Simulation summary

## Pb2HgO2Cl2 [C2/m]
SCAN results
median of the energy distribution of optical transitions: 6.387 eV

## ordered Mg0.5Zn0.5LaGe [Immm]
DFT-PBEsol results
cell volume per atom: 23 Å3/atom

## Y3PdNiCuAl3 [P-6]
AM05 results
density of states within about 0.2 eV of the Fermi energy: 0.741 states/eV per atom

## SmTi2AlN [P4/mmm], at 1.5 GPa
DFT-PBEsol results
cell volume per atom: 16 Å3/atom

## Ca2SnPbAsP [P4mm]
DFT-HSE06 results
density of states within about 0.2 eV of the Fermi energy: 0.203 states/eV per atom

## MoRuCo2 [I4/mmm]
SevenNet-0 (machine-learned potential) results
remark: doubtful: it relaxed to a cell whose proportions differ from the given one's by over 8%; without LO-TO splitting
highest Γ-point phonon frequency: 184 1/cm

## ordered SnSe0.5Te0.5, 2D form
LAK results
remark: doubtful: it relaxed to a cell whose proportions differ from the given one's by over 8%
E_vac − E_VBM: 4.7 eV

## BaYAs [I4/mmm]
DFT-r2SCAN results
calculated density: 5.320 g/cm³
average distance from each atom to its closest neighbor: 3.204 angstrom
cell parameter a: 4.671 angstrom
cell parameter along the c axis: 17.23 angstrom
average As-site bond length (9 nearest neighbors): 3.304 angstrom